r²SCAN+rVV10 predicts that the (11-1) surface of AgAuGa2Te2Se2 (C2) has a surface energy of 0.36 J/m^2.

r²SCAN+U gives the (31-1) surface of Ti2VO4 (C2/m) a surface energy of 1.08 J/m^2.